Computed values

compound & symmetry & system & method & result \\
\hline
(1-10)-oriented triclinic Y$_5$W$_4$Mo$_2$O$_{26}$ surface & P-1 & on: anion & r2SCAN+U & H adsorption energy at an anion site -3.01 eV \\
Li6Nb5SbF36 & P3 & - & r2SCAN+rVV10 & calculated bandgap energy 5.45 eV \\
Cs5Cu2In2ReSe10 & C2/c & - & r2SCAN+rVV10 & theoretical density 5.02 g/cm3; energy above the convex hull of competing phases 64 meV/atom; E$_{coh}$ per atom 3.51 eV per atom \\
Ni3InAs & P-6m2 & (10-12) surface, slab: large & RPBE & DFT-RPBE adsorption energy E$_{ads}$ of H -0.08 eV; DFT-RPBE adsorption energy E$_{ads}$ of O 0.59 eV; DFT-RPBE ΔΔE_ads(H − O) -0.67 eV \\
monoclinic LiCuAl$_2$S$_4$ & Pc & - & r2SCAN meta-GGA & bulk modulus 65 GPa \\
W3TaSc8NaC9F6 & No. 8 & - & r2SCAN meta-GGA & theoretical density 6.28 g/cm3; energy above the convex hull of competing phases 2 meV/atom; E$_{coh}$ per atom 6.64 eV per atom \\
tetragonal AgCu$_3$I$_4$ & I-42m & - & r2SCAN meta-GGA & V/N 29.2 A^3/atom \\
(100)-oriented rock-salt LiBr surface & - & - & r2SCAN+rVV10 & surface energy γ 0.25 J m-2 \\